| compound | method | remark | result |
|---|---|---|---|
| Si0.09375Ge0.90625–Ge heterointerface, (001) orientation, at the in-plane lattice constant of Ge | HSE06 + spin-orbit coupling | - | conduction band offset E_c(Ge) − E_c(Si0.09375Ge0.90625) -0.000428 eV; valence band offset E_v(Si0.09375Ge0.90625) − E_v(Ge) -0.0603 eV; calculated band gap E_g of Si0.09375Ge0.90625 0.776 eV; calculated band gap E_g of Ge 0.716 eV |
| In0.75Al0.25Sb/InSb on InSb(001) | HSE06 + spin-orbit coupling | - | conduction band offset E_c(InSb) − E_c(In0.75Al0.25Sb) -0.256 eV; valence band offset E_v(In0.75Al0.25Sb) − E_v(InSb) -0.0534 eV; calculated band gap E_g of In0.75Al0.25Sb 0.387 eV; calculated band gap E_g of InSb 0.0771 eV |
| GaAs0.5Sb0.5–Al0.4375Ga0.5625As0.5625Sb0.4375 heterointerface, (001) orientation, at the in-plane lattice constant of GaAs0.5Sb0.5 | HSE06 + spin-orbit coupling | - | conduction band offset E_c(Al0.4375Ga0.5625As0.5625Sb0.4375) − E_c(GaAs0.5Sb0.5) 0.317 eV; valence band offset E_v(GaAs0.5Sb0.5) − E_v(Al0.4375Ga0.5625As0.5625Sb0.4375) 0.229 eV; calculated band gap E_g of GaAs0.5Sb0.5 0.754 eV; calculated band gap E_g of Al0.4375Ga0.5625As0.5625Sb0.4375 1.30 eV |
| In0.125Al0.6875Ga0.1875P–In0.125Al0.875As0.9375P0.0625 heterointerface, (001) orientation, at the in-plane lattice constant of In0.25Ga0.75P | HSE06 + spin-orbit coupling | - | conduction band offset E_c(In0.125Al0.875As0.9375P0.0625) − E_c(In0.125Al0.6875Ga0.1875P) 0.0760 eV; valence band offset E_v(In0.125Al0.6875Ga0.1875P) − E_v(In0.125Al0.875As0.9375P0.0625) -0.494 eV; calculated band gap E_g of In0.125Al0.6875Ga0.1875P 2.14 eV; calculated band gap E_g of In0.125Al0.875As0.9375P0.0625 1.72 eV |
| In0.25Ga0.75P–GaP heterointerface, (001) orientation, at the in-plane lattice constant of GaP | HSE06 + spin-orbit coupling | - | conduction band offset E_c(GaP) − E_c(In0.25Ga0.75P) 0.0655 eV; valence band offset E_v(In0.25Ga0.75P) − E_v(GaP) 0.130 eV; calculated band gap E_g of In0.25Ga0.75P 2.02 eV; calculated band gap E_g of GaP 2.22 eV |
| Mg0.1875Zn0.8125O–Mg0.375Zn0.625O heterointerface, (0001) orientation, at the in-plane lattice constant of ZnO | HSE06 + spin-orbit coupling | - | conduction band offset E_c(Mg0.375Zn0.625O) − E_c(Mg0.1875Zn0.8125O) 0.263 eV; calculated band gap E_g of Mg0.1875Zn0.8125O 2.86 eV; calculated band gap E_g of Mg0.375Zn0.625O 3.34 eV |
| PbSnO3/Ba0.5Sr0.5HfO3 on Ba0.5Pb0.5SnO3(001) | a dielectric-dependent hybrid + spin-orbit coupling | this method failed a lab check: barrier for electrons | conduction band offset E_c(Ba0.5Sr0.5HfO3) − E_c(PbSnO3) 2.12 eV |
| Zn0.4375Cd0.5625Se–MgS0.875Se0.125 heterointerface, (001) orientation, at the in-plane lattice constant of InP | HSE06 + spin-orbit coupling | - | conduction band offset E_c(MgS0.875Se0.125) − E_c(Zn0.4375Cd0.5625Se) 1.20 eV; valence band offset E_v(Zn0.4375Cd0.5625Se) − E_v(MgS0.875Se0.125) 1.16 eV; calculated band gap E_g of Zn0.4375Cd0.5625Se 1.68 eV; calculated band gap E_g of MgS0.875Se0.125 4.05 eV |
| GaAs0.375Sb0.625/Al0.125Ga0.875As0.375Sb0.625 on GaAs0.375Sb0.625(001) | HSE06 + spin-orbit coupling | - | conduction band offset E_c(Al0.125Ga0.875As0.375Sb0.625) − E_c(GaAs0.375Sb0.625) 0.0822 eV; valence band offset E_v(GaAs0.375Sb0.625) − E_v(Al0.125Ga0.875As0.375Sb0.625) 0.0419 eV; calculated band gap E_g of GaAs0.375Sb0.625 0.616 eV; calculated band gap E_g of Al0.125Ga0.875As0.375Sb0.625 0.741 eV |
| Cd0.9375Mg0.0625S–Hg0.375Zn0.125Mg0.5S heterointerface, (001) orientation, at the in-plane lattice constant of Hg0.625Mg0.375S | HSE06 + spin-orbit coupling | - | conduction band offset E_c(Hg0.375Zn0.125Mg0.5S) − E_c(Cd0.9375Mg0.0625S) 0.0970 eV; valence band offset E_v(Cd0.9375Mg0.0625S) − E_v(Hg0.375Zn0.125Mg0.5S) -0.0648 eV; calculated band gap E_g of Cd0.9375Mg0.0625S 2.22 eV; calculated band gap E_g of Hg0.375Zn0.125Mg0.5S 2.25 eV |
| In0.3125Ga0.6875As/Al0.8125Ga0.1875As0.6875Sb0.3125 on GaAs(001) | HSE06 + spin-orbit coupling | - | conduction band offset E_c(Al0.8125Ga0.1875As0.6875Sb0.3125) − E_c(In0.3125Ga0.6875As) 0.443 eV; valence band offset E_v(In0.3125Ga0.6875As) − E_v(Al0.8125Ga0.1875As0.6875Sb0.3125) -0.00128 eV; calculated band gap E_g of In0.3125Ga0.6875As 0.878 eV; calculated band gap E_g of Al0.8125Ga0.1875As0.6875Sb0.3125 1.32 eV |
| GaAs–In0.25Al0.6875Ga0.0625As0.875P0.125 heterointerface, (001) orientation, at the in-plane lattice constant of GaAs | HSE06 + spin-orbit coupling | - | conduction band offset E_c(In0.25Al0.6875Ga0.0625As0.875P0.125) − E_c(GaAs) 0.196 eV; valence band offset E_v(GaAs) − E_v(In0.25Al0.6875Ga0.0625As0.875P0.125) 0.345 eV; calculated band gap E_g of GaAs 1.30 eV; calculated band gap E_g of In0.25Al0.6875Ga0.0625As0.875P0.125 1.85 eV |
| GaSb–In0.8125Al0.1875As0.8125Sb0.1875 heterointerface, (001) orientation, at the in-plane lattice constant of GaSb | HSE06 + spin-orbit coupling | - | conduction band offset E_c(In0.8125Al0.1875As0.8125Sb0.1875) − E_c(GaSb) -0.637 eV; valence band offset E_v(GaSb) − E_v(In0.8125Al0.1875As0.8125Sb0.1875) 0.499 eV; calculated band gap E_g of GaSb 0.589 eV; calculated band gap E_g of In0.8125Al0.1875As0.8125Sb0.1875 0.451 eV |
| Si0.9375Ge0.0625/Si0.34375Ge0.65625 on Si0.5Ge0.5(001) | HSE06 + spin-orbit coupling | - | conduction band offset E_c(Si0.34375Ge0.65625) − E_c(Si0.9375Ge0.0625) 0.503 eV; valence band offset E_v(Si0.9375Ge0.0625) − E_v(Si0.34375Ge0.65625) -0.401 eV; calculated band gap E_g of Si0.9375Ge0.0625 0.809 eV; calculated band gap E_g of Si0.34375Ge0.65625 0.911 eV |
| In0.4375Ga0.5625As/In0.25Al0.75As0.875P0.125 on InP(001) | HSE06 + spin-orbit coupling | - | conduction band offset E_c(In0.25Al0.75As0.875P0.125) − E_c(In0.4375Ga0.5625As) 0.714 eV; valence band offset E_v(In0.4375Ga0.5625As) − E_v(In0.25Al0.75As0.875P0.125) 0.365 eV; calculated band gap E_g of In0.4375Ga0.5625As 0.627 eV; calculated band gap E_g of In0.25Al0.75As0.875P0.125 1.71 eV |
| In0.625Al0.25Ga0.125As0.875P0.125–InP heterointerface, (001) orientation, at the in-plane lattice constant of InP | HSE06 + spin-orbit coupling | - | conduction band offset E_c(InP) − E_c(In0.625Al0.25Ga0.125As0.875P0.125) 0.0561 eV; valence band offset E_v(In0.625Al0.25Ga0.125As0.875P0.125) − E_v(InP) 0.270 eV; calculated band gap E_g of In0.625Al0.25Ga0.125As0.875P0.125 1.06 eV; calculated band gap E_g of InP 1.38 eV |